{"compound": "beta-strontium orthosilicate", "space_group": "P21/c, monoclinic", "method": "r2SCAN", "formation energy [eV/atom]": -3.30, "observed": "formation enthalpy -2329 kJ/mol (monoclinic)"}